Calculated properties

an adatom of Cu on free-standing monolayer 1T-SnS2 / rev-vdW-DF2 (remark: the adatom has sunk in, nearly as a split interstitial; such values missed their lab check) / charge-state transition level (+/0) referenced to the VBM 0.85 eV / charge-state transition level (+/0) under the CBM 0.63 eV / position of the +1/0 defect transition level relative to E_vac -6.10 eV
AlGa7As8 in #216, Li substituting for Al, an ordered alloy / HSE06 (remark: spin-orbit coupling matters here, and is left out; may be too deep) / charge-state transition level (-/2-) referenced to the VBM 0.35 eV / charge-state transition level (-/2-) under the CBM 1.13 eV
Re substitutional at the Zr site of freestanding single-layer 1T-ZrSe2 / dielectric-dependent range-separated hybrid r2SCAN (remark: a charge is only barely stable; such values missed their lab check) / charge-state transition level (-/2-) referenced to the VBM 1.68 eV / charge-state transition level (-/2-) under the CBM 0.14 eV / position of the -1/-2 defect transition level relative to E_vac -4.81 eV
hexagonal lanthanum oxide, Ni substituting for La, net spin 2 μB at charge -1 and 1 μB at charge -2, in a metastable form at charge -1 / HISS (remark: it has rearranged away from the named sites; this method missed its lab check) / charge-state transition level (-/2-) referenced to the VBM 3.83 eV / charge-state transition level (-/2-) under the CBM 2.06 eV
zircon (ZrSiO4), vanadium substituting for Zr / DD-RSH-CAM (remark: less sure for a partly filled d or f shell; this method missed its lab check) / charge-state transition level (+/0) referenced to the VBM 1.03 eV / charge-state transition level (+/0) under the CBM 6.96 eV / charge-state transition level (0/-) referenced to the VBM 2.51 eV / charge-state transition level (0/-) under the CBM 5.49 eV / charge-state transition level (-/2-) referenced to the VBM 5.75 eV / charge-state transition level (-/2-) under the CBM 2.25 eV
cubic BAs in F-43m, Cr on B's site, in its lowest form at each charge / HSE06 (remark: not checked against measurements) / charge-state transition level (+/0) referenced to the VBM 0.30 eV / shift per unit pressure of the (+1/0) defect level measured from the valence band edge, E_T − E_V 1 meV/GPa / rate of change with pressure of E_C − E_T for the (+1/0) level -7 meV/GPa
BiSbTe3 in #10, Nb substituting for Bi, an ordered alloy / G0W0 from r2SCAN + r2SCAN+rVV10 relaxation energies (remark: an unsure finite-size correction; spin-orbit coupling matters here, and is left out; less sure for a partly filled d or f shell; a charge may not be stable; not converged with the cell's size; not checked against measurements) / charge-state transition level (2+/+) referenced to the VBM 0.32 eV
cubic aluminum phosphide, Re substituting for Al / DD-RSH-CAM (remark: spin-orbit coupling matters here, and is left out; less sure for a partly filled d or f shell; a charge may not be stable) / charge-state transition level (0/-) referenced to the VBM 2.38 eV / charge-state transition level (0/-) under the CBM 0.11 eV
Co atom dissolved interstitially in amorphous AlN, mean over cells' lowest sites / r2SCAN (remark: not checked against measurements; a learned potential made the glass; an electronic state is unsure; charge or spin leaves the guest in some cells; inside a band) / charge-state transition level (3+/2+) referenced to the VBM -0.29 eV
HfZrO4 (HZO) in #4, Li substituting for Hf, an ordered alloy / DD-RSH-CAM / charge-state transition level (+/0) referenced to the VBM 1.58 eV / charge-state transition level (+/0) under the CBM 5.14 eV / charge-state transition level (0/-) referenced to the VBM 1.93 eV / charge-state transition level (0/-) under the CBM 4.79 eV / charge-state transition level (-/3-) referenced to the VBM 2.43 eV / charge-state transition level (-/3-) under the CBM 4.29 eV
AlInP2 in #115, Si substituting for P / G0W0 from r2SCAN + r2SCAN relaxation energies (remark: not converged with the cell's size; a charge may not be stable; not checked against measurements) / charge-state transition level (+/0) referenced to the VBM 0.15 eV
silicon-I, N–C defect pair (N_Si–C_i), net spin 0 μB at charge +1 and 1 μB at charge 0 / r2SCAN (remark: this method missed its lab check) / charge-state transition level (+/0) referenced to the VBM 0.16 eV / charge-state transition level (+/0) under the CBM 0.61 eV
wurtzite zinc oxide, Fe substituting for Zn, net spin 5 μB at charge +1 and 4 μB at charge 0 / DD-r2SCAN / charge-state transition level (+/0) referenced to the VBM 3.04 eV / charge-state transition level (+/0) under the CBM 0.31 eV; vs experiment: ZnO (P63mc): defect level below the conduction band = 0.2 eV (for Fe, donor, Fe on Zn site, E2 level, apparent energy lowered by electric field, DLTS), defect level below the conduction band = 1.4 eV (single crystal, for Fe, deep donor, Fe3+ to conduction band, optical ionisation threshold)
4H-silicon carbide in #186, S–F defect pair (S_C–F_i), in its lowest form at each charge / HSE06 (remark: not checked against measurements) / charge-state transition level (0/-) referenced to the VBM 3.07 eV / shift per unit pressure of the (0/-1) defect level measured from the valence band edge, E_T − E_V 5 meV/GPa / rate of change with pressure of E_C − E_T for the (0/-1) level -3 meV/GPa
Zn3MgSe4 in #215, Sr substituting for Mg, an ordered alloy / HSE06 (remark: a charge may not be stable; the host's gap may be too narrow) / charge-state transition level (2+/0) referenced to the VBM 0.02 eV / charge-state transition level (2+/0) under the CBM 2.62 eV
extra Y atom in OSG (SiCOH) with a methyl group on every Si, mean over cells' lowest sites / r2SCAN (remark: not checked against measurements; the glass is a bond-switching model) / charge-state transition level (2+/+) referenced to the VBM 1.09 eV / charge-state transition level (+/0) referenced to the VBM 4.62 eV
Bi3SbTe6 in #166, F interstitial defect, an ordered alloy / DD-RSH-CAM (remark: a lower state may be missing; spin-orbit coupling matters here, and is left out; a charge may not be stable; this method missed its lab check) / charge-state transition level (+/-) referenced to the VBM 0.02 eV / charge-state transition level (+/-) under the CBM 0.54 eV
hafnon (hafnium silicate), B–La defect pair (B_Si–La_Hf), in its lowest form at each charge / r2SCAN (remark: the pair may not be bound; not checked against measurements) / charge-state transition level (-/2-) referenced to the VBM 1.11 eV / shift per unit pressure of the (-1/-2) defect level measured from the valence band edge, E_T − E_V 8 meV/GPa / rate of change with pressure of E_C − E_T for the (-1/-2) level 17 meV/GPa
zincblende gallium phosphide, Hf substituting for Ga, net spin 1 μB at charge 0 and 2 μB at charge -1 / HSE06 / charge-state transition level (0/-) referenced to the VBM 2.12 eV / charge-state transition level (0/-) under the CBM 0.14 eV
Al7BN8 in Cm, Sc on Al's site, an ordered alloy, on the 4b site with 4 N neighbours at a mean 1.90 Å / r2SCAN with HSE06 band edges (remark: less sure for a partly filled d or f shell; a charge may not be stable; the carriers may be the host's own; the host's gap may be too narrow) / charge-state transition level (-/2-) referenced to the VBM 4.88 eV / charge-state transition level (-/2-) under the CBM 0.21 eV
rutile (titanium dioxide), Zn substituting for Ti, net spin 0 μB at charge 0 and 1 μB at charge -1, in a metastable form at charge -1 / HSE06 (remark: one charge is never the lowest (negative U); depends on the cell's size) / charge-state transition level (0/-) referenced to the VBM 3.06 eV / charge-state transition level (0/-) under the CBM 0.36 eV
β-silicon nitride, O–vacancy defect pair (O_N–V_N), on the N site with 3 Si neighbours at a mean 1.73 Å and the N site with 3 Si neighbours at a mean 1.74 Å, net spin 0 μB at charge +2 and 1 μB at charge +1, in a metastable form at charge +2 / HSE06 (remark: one charge is never the lowest (negative U); the pair isn't bound at some charges) / charge-state transition level (2+/+) referenced to the VBM 1.77 eV / charge-state transition level (2+/+) under the CBM 3.99 eV
H_ad–Cr_Mo complex, free-standing 2H-phase MoSe2 single layer / HSE06 (remark: the same atoms are lower as another defect; a charge is only barely stable; such values missed their lab check) / charge-state transition level (+/0) referenced to the VBM 0.09 eV / charge-state transition level (+/0) under the CBM 1.89 eV / position of the +1/0 defect transition level relative to E_vac -5.64 eV
alpha-quartz silica in #154, C–N defect pair (C_O–N_O), in its lowest form at each charge / r2SCAN (remark: not checked against measurements) / charge-state transition level (+/0) referenced to the VBM 2.59 eV